DFT results

| compound | case | functional | ²⁵Mg nuclear quadrupole coupling constant [MHz] | Voronoi spin population of the atom [electrons] |
|---|---|---|---|---|
| MgO | Sc–B defect pair (ScMg–BMg), charge -1, spin 1/2, about Cs symmetry, nucleus: Mg with 6 O at 2.05 to 2.12 Å, 3.31 Å from the atom with the most spin | r2SCAN on HSE06 geometries | -0.90 | 0.006 |